Simulation summary

C14H13N3O7 (space group P-1) | r2SCAN+rVV10 | 2p orbital population per N atom (occupied states): 2.6 | centre of gravity of the occupied N 2p states with respect to the top of the valence band: -7.56 eV